First-principles data

At the r2SCAN level, HfVP (Pnma) shows an upper limit of the phonon spectrum of 415 cm-1, an average phonon frequency of 248 cm-1, a Debye temperature θ_D from the average phonon frequency of 476 K, a widest gap in the phonon density of states of 34 cm-1, an energy of zero-point lattice vibrations of 46.1 meV atom⁻¹ and a c_V(298 K) of 0.252 J g⁻¹ K⁻¹.
At the r²SCAN+U level, double perovskite Sm2CoMnO6 (remark: without LO-TO splitting) shows a highest-frequency Γ mode without LO–TO splitting of 625 cm-1.